Calculated properties

## wurtzite GaN, arsenic–cadmium defect pair (As_N–Cd_Ga), charge 0, spin 1/2, about Cs symmetry, nucleus: Ga with 4 N at 1.91 to 1.97 Å, 3.31 Å from the atom with the most spin
DD-PBE0 on HSE06 geometries results
⁶⁹Ga quadrupolar coupling constant C_Q: -10.5 MHz
net unpaired spin inside the atomic Voronoi polyhedron: -0.001 electrons

## beta-Ga2O3, hafnium–oxygen defect pair (Hf_Ga–O_i), charge 0, spin 1/2, on the Ga site with 6 O at a mean 2.00 Å, about C1 symmetry, nucleus: Ga with 5 O at 1.86 to 2.00 Å, 2.0 Å from the atom with the most spin
r2SCAN on HSE06 geometries results
remark: this charge is never the stable one
⁶⁹Ga quadrupolar coupling constant C_Q: 20.8 MHz
net unpaired spin inside the atomic Voronoi polyhedron: -0.009 electrons